## silicon dangling bond back-bonded to three carbon atoms near the interface of SiO$_2$ on the polar basal faces of 4H-SiC (model #2), 0.7 Å into the 4H-SiC from interface 1, the Si face, (0001), of 4H-SiC against SiO2, total charge 0, reaction: Si• + H2 → Si-H + H
LC-ωPBE results
remark: one path at one site in one model; the same calculation in HSE06 missed its lab check
energy change from the isolated neutral dangling bond and gaseous H$_2$ to the initial state: 0.55 eV
transition-state energy relative to the isolated neutral dangling bond and gas-phase H$_2$: 1.11 eV
FS energy referenced to the separated reactants, neutral dangling bond and gas-phase H$_2$: 1.00 eV
total-energy change from separated reactants to separated products: 0.67 eV

## near-interface C dangling bond with three Si back-bonds at Al$_2$O$_3$/4H-SiC(0001), 0.9 Å into the 4H-SiC from interface 2, the C face, (000-1), of 4H-SiC against Al2O3, total charge 0, reaction: C• + H2 → C-H + H
r²SCAN results
remark: one path at one site in one model; the released atom ends up bonded, not free; the start is hardly a minimum; the same calculation in HSE06 missed its lab check
energy change from the isolated neutral dangling bond and gaseous H$_2$ to the initial state: 0.88 eV

## threefold-coordinated Si atom (two Si neighbors, one O neighbor, one dangling bond) near the substrate interface in Si(001)/SiO$_2$/HfO$_2$ model 2, 0.5 Å into the Si from interface 4, the lower (001) face of Si against SiO2, total charge 0, reaction: Si• + H2 → Si-H + H
LC-ωPBE results
remark: one path at one site in one model; the released atom ends up bonded, not free; the same calculation in HSE06 missed its lab check
energy change from the isolated neutral dangling bond and gaseous H$_2$ to the initial state: 0.02 eV
transition-state energy relative to the isolated neutral dangling bond and gas-phase H$_2$: 1.19 eV
FS energy referenced to the separated reactants, neutral dangling bond and gas-phase H$_2$: -0.29 eV
total-energy change from separated reactants to separated products: 0.78 eV

## •SiO_3 dangling-bond defect in the near-interface region of a nitrided SiO$_2$/Si(001) stack, 5.8 Å into the amorphous SiO2 from interface 1, total charge 0, reaction: Si• + H2 → Si-H + H
LC-ωPBE results
remark: one path at one site in one model; the same calculation in HSE06 missed its lab check
energy change from the isolated neutral dangling bond and gaseous H$_2$ to the initial state: 0.57 eV
transition-state energy relative to the isolated neutral dangling bond and gas-phase H$_2$: 1.00 eV
FS energy referenced to the separated reactants, neutral dangling bond and gas-phase H$_2$: 0.69 eV
total-energy change from separated reactants to separated products: 0.37 eV

## an N dangling bond (backed by two Si) near the interface of Si3N4 on the polar faces of Al0.25Ga0.75N, 4.8 Å into the amorphous Si3N4 from interface 2, the N face, (000-1), of Al0.25Ga0.75N against Si3N4, total charge 0, reaction: N• + H2 → N-H + H
LC-ωPBE results
remark: one path at one site in one model; not checked against measurements
energy change from the isolated neutral dangling bond and gaseous H$_2$ to the initial state: 0.43 eV
transition-state energy relative to the isolated neutral dangling bond and gas-phase H$_2$: 0.60 eV
FS energy referenced to the separated reactants, neutral dangling bond and gas-phase H$_2$: -0.10 eV
total-energy change from separated reactants to separated products: -0.35 eV

## Si2=N• dangling bond near the Si$_3$N$_4$/polar GaN interfaces, 2.7 Å into the amorphous Si3N4 from interface 1, the Ga face, (0001), of GaN against Si3N4, total charge 0, reaction: N• + H2 → N-H + H
HSE06 results
remark: one path at one site in one model; the bonds that change differ from those named; the released atom ends up bonded, not free; not checked against measurements
energy change from the isolated neutral dangling bond and gaseous H$_2$ to the initial state: 0.92 eV
transition-state energy relative to the isolated neutral dangling bond and gas-phase H$_2$: 1.35 eV
FS energy referenced to the separated reactants, neutral dangling bond and gas-phase H$_2$: -0.69 eV
total-energy change from separated reactants to separated products: -0.22 eV

## silicon dangling bond back-bonded to three oxygen atoms near the interface of SiO$_2$ with Si$_{0.75}$Ge$_{0.25}$(001) coherently strained to Si, 3.6 Å into the amorphous SiO2 from interface 2, total charge 0, reaction: Si• + H2 → Si-H + H
HSE06 results
remark: one path at one site in one model; this method missed its lab check
energy change from the isolated neutral dangling bond and gaseous H$_2$ to the initial state: 0.01 eV
transition-state energy relative to the isolated neutral dangling bond and gas-phase H$_2$: 0.48 eV
total-energy change from separated reactants to separated products: 0.30 eV

## germanium dangling bond backed by three germanium atoms near the interface between nitrided GeO$_2$ and (001) germanium, 0.9 Å into the Ge from interface 2, total charge 0, reaction: Ge• + H2 → Ge-H + H
r²SCAN results
remark: one path at one site in one model; the released atom ends up bonded, not free; not checked against measurements
energy change from the isolated neutral dangling bond and gaseous H$_2$ to the initial state: 0.00 eV
transition-state energy relative to the isolated neutral dangling bond and gas-phase H$_2$: 1.62 eV
FS energy referenced to the separated reactants, neutral dangling bond and gas-phase H$_2$: 0.85 eV
total-energy change from separated reactants to separated products: 1.76 eV